Computed values

HSE06@PBE gives LiF (space group Fm-3m) a calculated VBM–CBM gap of 11.04 eV. In experiments on it, the band gap is 13.6 eV (NaCl structure).